DFT results

| Formula | System | Theory | Remark | Reaction energy for uptake of the ligand [eV] |
|---|---|---|---|---|
| fluorinated wurtzite ZnO(10-10), with 11.9 F per nm² | reaction Zn(CH3COO)* + F* + CH3COOH(g) → Zn(CH3COO)2* + HF(g) at a top Zn atom (originally bonded to 4 F and 1 O), 1.34 nm² cell | ωB97M-V//r2SCAN+rVV10 | not checked against measurements; the surface is metastable, as it has a lower form | -0.98 |
| α-AlF3(01-12) at its fivefold site | reaction Al* + F* + C2H6(g) → Al(C2H5)* + HF(g) at a top Al atom (originally bonded to 5 F), 1.92 nm² cell | r2SCAN+rVV10 | not checked against measurements; a state may be metastable | 2.62 |
| (110) MgF<sub>2</sub> | reaction Mg* + F* + CH4(g) → Mg(CH3)* + HF(g) at a top Mg atom (originally bonded to 5 F), cell area 1.58 nm² | ωB97M-V//r2SCAN+rVV10 | not checked against measurements; a state may be metastable | 3.50 |
| non-crystalline HfF<sub>4</sub> | reaction HfI3* + F* + HI(g) → HfI4* + HF(g) at a top Hf atom (originally bonded to 6 F), cell area 1.39 nm² | r2SCAN+rVV10 | not checked against measurements; a state may be metastable; one site of one small amorphous model | 1.16 |
| YF3(010) | reaction Y* + F* + CH4(g) → Y(CH3)* + HF(g) at a top Y atom (originally bonded to 8 F), 1.66 nm² cell | RPBE//r2SCAN+rVV10 | not checked against measurements | 2.96 |
| bare bixbyite Y<sub>2</sub>O<sub>3</sub>(111) surface | reaction Y* + Hacac(g) → Y(acac)* + H* (on O) at a top Y atom (originally bonded to 5 O), cell area 1.94 nm² | RPBE//r2SCAN+rVV10 | not checked against measurements; a state may be metastable | -1.63 |
| clean (-111)-oriented slab of monoclinic HfO<sub>2</sub> | reaction Hf(acnac)* + Hacnac(g) → Hf(acnac)2* + H* (on O) (acnac = 4-iminopent-2-en-2-olate) at a top Hf atom (originally bonded to 6 O), cell area 1.31 nm² | r2SCAN+rVV10 | not checked against measurements; a state may be metastable | -1.63 |
| (10-14) MgCl<sub>2</sub> | reaction Mg* + Cl* + CH3OH(g) → Mg(OCH3)* + HCl(g) at a top Mg atom (originally bonded to 5 Cl), cell area 1.56 nm² | rev-vdW-DF2//r2SCAN+rVV10 | not checked against measurements | 0.17 |